Within r2SCAN, sillenite PbBi$_{12}$O$_{20}$ is found to have a ΔH$_f$ of -1.25 eV/atom. CuScS2 in P3m1 was studied in r2SCAN, where its modulus of rigidity (G) equals 41 GPa and its Young's modulus (Y) equals 107 GPa. Ca7Zr8Ge(BO3)16 in R3 was studied in PBE0, where its computed electronic band gap equals 5.84 eV. Within r2SCAN, Li$_2$GeN$_2$ in I$\bar{4}$2d, no. 122 is found to have a V/N of 10.0 Å3/atom.